Calculated properties

In the lab, GeI2 (P-3m1) shows a cohesive energy of 2.31 eV per atom (heats of formation). 1T-GeI2 was studied in r2SCAN+rVV10, where its energy required to separate the solid into free neutral atoms equals 2.63 eV atom⁻¹.

CaZn2P2 (space group P-3m1) was studied in DFT-PBEsol, where its calculated direct gap Eg^dir equals 1.02 eV.